compound; space group; system; method; remark; result
triclinic Hf2Zr2S3Se5; P1, #1; -; HSE06+D3(BJ); -; "computed largest spacing between adjacent energy levels near the Fermi level 0.984 eV; computed E_LUMO − E_HOMO 0.984 eV"
BaCaC2O6; P21/m; P substituting for O (site 4 of 4), 1 in 24; DFT-HSE06; -; "computed largest spacing between adjacent energy levels near the Fermi level 2.656 eV; computed E_LUMO − E_HOMO 2.144 eV; total spin moment per cell 1 μ_B; largest on-site spin moment 0.231 μ_B"
hexagonal Nb4AuSiC2; P-6m2, #187; nitrogen substituting for carbon, site fraction 1/8; DFT-r2SCAN; -; "lattice parameter a 3.225 angstrom; cell length c 12.86 angstrom; mean distance between the dopant and its 6 nearest neighbours 2.200 angstrom; change in cell volume per atom -0.189 %"
K2NiF4-type Sr2TiO4; -; tantalum substituting for titanium, site fraction 1/9; GAM; doubtful; "total spin moment per cell 0.106 μ_B; largest on-site spin moment 0.013 μ_B"
wolframite-type NiMoO4; P2/c; Rh substituting for Mo, 1 in 8; DFT-r2SCAN; not the ground state; "lattice parameter a 4.540 angstrom; b-axis length 5.626 angstrom; cell length c 4.874 angstrom; mean distance between the dopant and its 6 nearest neighbours 1.954 angstrom; change in cell volume per atom -1.075 %"
tetragonal LaNiCuSi2; I-4m2, #119; (100) surface, t_film = 8.2 Å; HISS; -; density of states within about 0.2 eV of the Fermi energy 0.535 states/eV per atom
tetragonal YCu4P2; P4_2/mnm, #136; (001) surface, t_film = 3.7 Å; DFT-r2SCAN; -; density of states within about 0.2 eV of the Fermi energy 0.414 states/eV per atom
tetragonal Fe4Pt2Ni; I4mm, #107; -; SevenNet-l3i5 (machine-learned potential); -; V/N 12.1 Å^3/atom
V5Se2S2; C2/m; neutral V-on-Se antisite, 27-atom cell, from the pure elements; r2SCAN+rVV10+SOC; doubtful: it includes the strain energy of another functional's geometry; ΔEf 3.39 eV
triclinic Y4Mg6Si3Ge; P1, #1; -; DFT-HSE06; doubtful: it includes the strain energy of another functional's geometry; mixing enthalpy with respect to C2/m Y2Mg3Si2 and C2/m Y2Mg3Ge2 1.302 meV atom⁻¹
PtPd3; P-6m2; (11-20) surface, 8.2 Å film; DFT-PBEsol; -; surface energy per unit area 2.09 J m⁻²
LiCuGa2Se4; I-42m; -; rSCAN; doubtful: it includes the strain energy of another functional's geometry; heat of formation -0.80 eV atom⁻¹